DFT results

| Compound | Case | Functional | Mn solute magnetic moment [Bohr magnetons] |
|---|---|---|---|
| Mn substituting for Ru at the Σ7 (321)[-111] symmetric tilt grain boundary in CsCl-type RuAl | 3.0 solute atoms per nm² | LDA | 2.67 |